Simulation summary

| Compound | Symmetry | System | Functional | Result |
|---|---|---|---|---|
| Rb2PbBi2 | C2/m | - | r2SCAN+rVV10 | average net Bader charge per Rb atom 0.72 e; average net Bader charge per Pb atom -0.05 e; average net Bader charge per Bi atom -0.69 e |
| Y2Mg | Cmcm | - | DFT (r2SCAN) | elastic constant C11 63.8 GPa; elastic constant C12 38.9 GPa; elastic constant C13 26.8 GPa; elastic constant C22 85.0 GPa; elastic constant C23 5.2 GPa; elastic constant C33 92.4 GPa |
| NpIr2Si2 | P4/nmm | 237Np Mössbauer spectrum | DFT (r2SCAN) | Np isomer shift δ (vs. NpAl2) 13 mm/s |
| CsCuScS3 | Cmcm | - | DFT (r2SCAN) | per-atom electron population of the occupied Cs(5p) states 6.0; EF-referenced center of mass of the occupied Cs 5p partial DOS -8.09 eV; per-atom electron population of the occupied Cu(3d) states 9.5; EF-referenced center of mass of the occupied Cu 3d partial DOS -2.60 eV; per-atom electron population of the occupied Sc(3d) states 1.7; per-atom electron population of the occupied S(3p) states 4.9 |
| ordered HgTe0.8Se0.2 | R3m | - | r2SCAN+rVV10 | average QTAIM atomic volume of Hg 29.5 Å3; average QTAIM atomic volume of Te 38.9 Å3; average QTAIM atomic volume of Se 32.7 Å3 |
| CaNi12B6 | R-3m | - | DFT (r2SCAN) | imaginary dielectric function ε2 (interband only) at 0.5 eV 81; imaginary dielectric function ε2 (interband only) at 0.75 eV 51; imaginary dielectric function ε2 (interband only) at 1 eV 46; imaginary dielectric function ε2 (interband only) at 1.25 eV 27; imaginary dielectric function ε2 (interband only) at 1.5 eV 25; imaginary dielectric function ε2 (interband only) at 2 eV 18 |
| CaPd2AsP | I4mm | - | DFT (r2SCAN) | elastic constant C11 167 GPa; elastic constant C12 57.7 GPa; elastic constant C13 88.7 GPa; elastic constant C33 169 GPa; elastic constant C44 45.5 GPa; elastic constant C66 26.7 GPa |
| NbZn3Al3 | R-3m | - | DFT (r2SCAN) | bulk resistivity times mean free path along the axis where the product is largest 21.1 ×10⁻¹⁶ Ω m² |
| Li2SrPaBr8 | P-1 | - | r2SCAN+rVV10 | me* (5° from [001]) 3.7 m_e; me* at 15° from b 43 m_e |
| LaAg3 | Pmmn | - | DFT (r2SCAN) | per-atom electron population of the occupied La(5d) states 2.3; EF-referenced center of mass of the occupied La 5d partial DOS -2.11 eV; per-atom electron population of the occupied La(4f) states 0.1; EF-referenced center of mass of the occupied La 4f partial DOS -2.50 eV; per-atom electron population of the occupied Ag(4d) states 9.8; EF-referenced center of mass of the occupied Ag 4d partial DOS -5.01 eV |
| Na4Ac3PuS8 | R-3m | - | r2SCAN+rVV10 | per-atom electron population of the occupied Ac(6d) states 1.8; per-atom electron population of the occupied Ac(5f) states 0.5; DOS-weighted average of E − E_VBM over occupied Ac 5f states -2.99 eV; per-atom electron population of the occupied Pu(6d) states 2.0; per-atom electron population of the occupied Pu(5f) states 5.3; DOS-weighted average of E − E_VBM over occupied Pu 5f states -0.59 eV |
| TlMnInBr4 | P21/m | - | hybrid DFT (HSE06) | computed direct band gap 3.71 eV; computed band-gap energy (incl. SOC) 3.36 eV |
| Ag2ZrSe3 | P1 | - | r2SCAN shifted to the HSE06 gap | RI (long-wavelength limit) 3.23; clamped-ion dielectric permittivity ε(∞) 10.4; n at 589 nm 4.26; long-wavelength Δn 0.212; optical anisotropy Δn (589 nm) 0.419; direct absorption onset at α = 1 μm⁻¹ 1.76 eV |
| Mn2FeCo2IrAl2 | P-4m2 | - | DFT (r2SCAN) | elastic constant C11 334 GPa; elastic constant C12 26.4 GPa; elastic constant C13 123 GPa; elastic constant C33 243 GPa; elastic constant C44 145 GPa; elastic constant C66 63.5 GPa |
| HfIrAl | P-62m | - | DFT (r2SCAN) | mean atomic volume 17.0 A^3/atom |
| Mg3(AsO4)2 | I-4 | - | DFT (r2SCAN) | average net Bader charge per Mg atom 1.78 e; average net Bader charge per As atom 2.84 e; average net Bader charge per O atom -1.38 e |
| Cd4MnSe5 | I-4 | - | r2SCAN+rVV10 shifted to the HSE06 gap | computed excess of the optical onset over the energy gap 0.02 eV; direct absorption onset at α = 10 μm⁻¹ 3.06 eV; optical absorption coefficient for vertical transitions at a wavelength of 589 nm 4.3 per μm; maximum theoretical PV efficiency for a 0.5-micrometer-thick absorber (direct absorption only) 25.6 % |
| LiNiAlF6 | P42nm | - | hybrid DFT (HSE06) | maximum absolute local magnetic moment on Ni (atomic-sphere integration) 1.77 Bohr magnetons |
| Ce7Ni3 | P63mc | - | DFT (r2SCAN) | g(EF) 1.92 per eV per atom |
| SrCuScS3 | Cmcm | - | r2SCAN shifted to the HSE06 gap | computed excess of the optical onset over the energy gap 0.66 eV; direct absorption onset at α = 10 μm⁻¹ 3.26 eV; optical absorption coefficient for vertical transitions at a wavelength of 589 nm 0.00 per μm; maximum theoretical PV efficiency for a 0.5-micrometer-thick absorber (direct absorption only) 11.3 % |
| La2Au5Si3 | Ibam | - | DFT (r2SCAN) | L* (CIELAB colour) 76; CIELAB a* -2; color parameter b* 6; CIE 1976 a,b chroma 7 |
| Ba4SnP | P4/mmm | - | DFT (r2SCAN) | plasma energy 1.54 eV; rms electron group velocity at EF 3.83 ×10⁵ m/s; ρ0λ product 86.6 ×10⁻¹⁶ Ω m²; lowest Drude plasma frequency 1.42 eV; highest plasma frequency ωp in any direction 1.76 eV; product of resistivity and electron mean free path along the most favourable axis 72.2 ×10⁻¹⁶ Ω m² |
| C15H8F3NO2 | Cc | - | r2SCAN+rVV10 | Vzz at the N nucleus -7.61 ×10²¹ V/m²; EFG asymmetry parameter η at the N site 0.19; absolute value of the nuclear quadrupole coupling constant of nitrogen 3.76 MHz; N NQR frequency ν_NQR (highest line) 3.00 MHz |
| ZnCrO(PO4) | C2/c | - | r2SCAN+U | net magnetization 0.00 Bohr magnetons per atom |
| Ce5Ta2O12 | C2/m | - | r2SCAN+U | largest sphere-integrated spin magnetic moment 0.98 Bohr magnetons |
| SrPdN | P42/mmc | - | DFT (r2SCAN) | L* (CIELAB colour) 56; CIELAB a* 12; color parameter b* 2; CIE 1976 a,b chroma 12 |
| Ni8Si2As | Immm | - | DFT (r2SCAN) | bulk resistivity times mean free path along the axis where the product is largest 22.4 ×10⁻¹⁶ Ω m² |
| Cs3AcSb2Te6 | C2/m | - | r2SCAN+rVV10 | mean atomic volume 41.2 A^3/atom |
| LiTl3Sb2Se6 | C2/m | - | r2SCAN+rVV10 | imaginary dielectric function ε2 (interband only) at 3 eV 18; imaginary dielectric function ε2 (interband only) at 5 eV 4.9 |
| SrLa3Zn4 | P4/mmm | - | DFT (r2SCAN) | Weiss constant θ 34 K |
| RbGa(NH2)4 | P4/n | - | r2SCAN+rVV10 | energy above the convex hull 0.0 meV atom⁻¹; atomization energy per atom 3.43 eV per atom; mass per unit volume 2.79 g/cm³ |
| BaPd6Au6 | Immm | - | DFT (r2SCAN) | average QTAIM atomic volume of Ba 22.5 Å3; average QTAIM atomic volume of Pd 16.2 Å3; average QTAIM atomic volume of Au 19.5 Å3 |